Computed values

* tetragonal LaC2, (110) surface plane, 11.0-Å-thick slab: DFT-PBEsol surface energy σ 0.65 J m⁻²
* monoclinic Ta2TiC3 (C2/m), (100) surface plane, 13.2-Å-thick slab: DFT-PBEsol surface energy σ 1.93 J m⁻²
* monoclinic CoPtGeSi (P2_1), (100) surface plane, 9.5-Å-thick slab: DFT (LDA) (remark: doubtful: it includes the strain energy of another functional's geometry) surface energy σ 1.13 J m⁻²
* KCl, (110) surface plane, 13.3-Å-thick slab: DFT-PBEsol surface energy σ 0.27 J m⁻² [lab value: KCl (Fm-3m): surface energy 0.11 J/m² (298 K)]
* CdMgTe2 (P3m1), (11-20) surface, 9.1 Å film: DFT-PBEsol surface energy σ 0.28 J m⁻²
* MoN (P63/mmc), (10-10) surface, 7.4 Å film: DFT-r2SCAN (remark: doubtful: it includes the strain energy of another functional's geometry) surface energy σ 2.29 J m⁻²
* rhombohedral TiAlC2 (R-3m), (10-10) surface plane, 5.3-Å-thick slab: DFT (LDA) (remark: doubtful: it includes the strain energy of another functional's geometry) surface energy σ 2.53 J m⁻²
* orthorhombic RbAlO2 (Pna2_1), (010) surface plane, 4.0-Å-thick slab: DFT-PBEsol (remark: doubtful: it includes the strain energy of another functional's geometry) surface energy σ 1.14 J m⁻²
* orthorhombic AlH3 (Pnnm), (010) surface plane, 7.3-Å-thick slab: DFT-PBE (remark: doubtful: it includes the strain energy of another functional's geometry) surface energy σ 0.25 J m⁻²
* InAlP2 (P-4m2), (100) surface, 18.0 Å film: optB86b-vdW (remark: doubtful: it includes the strain energy of another functional's geometry) surface energy σ 0.92 J m⁻²
* rhombohedral RhCo (R-3m), (11-20) surface plane, 7.8-Å-thick slab: DFT-PBE (remark: doubtful: it includes the strain energy of another functional's geometry) surface energy σ 2.22 J m⁻²
* monoclinic HfTiO4 (P2_1/m), (010) surface plane, 3.6-Å-thick slab: DFT-PBE surface energy σ 0.43 J m⁻²
* Cu, (111) surface plane, 22.7-Å-thick slab: DFT-PBEsol surface energy σ 1.60 J m⁻² [lab value: Cu (Fm-3m): mean surface energy 1.7 J/m² (solid-vapor)]
* rhombohedral Al2S3 (R-3c), (0001) surface plane, 10.9-Å-thick slab: PET-OMat-S (machine-learned potential) surface energy σ 0.10 J m⁻²
* tetragonal Pd2GeSi (P4/mmm), (110) surface plane, 4.3-Å-thick slab: DFT-PBEsol (remark: doubtful: it includes the strain energy of another functional's geometry) surface energy σ 0.90 J m⁻²
* orthorhombic NbW (Cmmm), (010) surface plane, 11.3-Å-thick slab: DFT-PBE (remark: doubtful: it includes the strain energy of another functional's geometry) surface energy σ 2.61 J m⁻²